First-principles data

Within PBE, In2SeS (space group Pmn2_1) (under biaxial strain of -0.8% in the (001) plane) is found to have a hole conductivity effective mass (directional harmonic mean) of 0.624 m₀, an energy relative to the unstrained structure of 0.457 meV atom⁻¹ and an average in-plane stress (tensile positive) of -0.315 GPa. BN (space group Fmm2) (-1.2% [100] uniaxial strain) was studied in LDA, where its hole conductivity effective mass (directional harmonic mean) equals 0.886 m₀, its energy relative to the unstrained structure equals 3.436 meV atom⁻¹ and its stress along the uniaxial loading direction (positive for tension) equals -10.44 GPa. ScTaO4 (space group P-4m2) (on the lattice of YTaO4) was studied in PBEsol, where its hole conductivity effective mass (directional harmonic mean) equals 1.528 m₀. Ba2OI2 (space group Ibam) was studied in LDA (remark: doubtful), where its hole conductivity effective mass (directional harmonic mean) equals 0.920 m₀. BiOBr (space group Pnma) was studied in rVV10, where its hole conductivity effective mass (directional harmonic mean) equals 1.226 m₀. BaSr2Ti3O9 (barium strontium titanium oxide) (space group P-3m1) was studied in PBE (remark: doubtful), where its hole conductivity effective mass (directional harmonic mean) equals 1.163 m₀. Within PBE, CdZnSiGeO6 (space group R3) (remark: doubtful) is found to have a hole conductivity effective mass (directional harmonic mean) of 2.342 m₀. Si2GeO6 (space group C222) ((001) biaxial strain, ε_∥ = -2.4%, ε_⊥ = 0) was studied in PBE (remark: doubtful), where its hole conductivity effective mass (directional harmonic mean) equals 2.529 m₀ and its energy relative to the unstrained structure equals 13.96 meV atom⁻¹.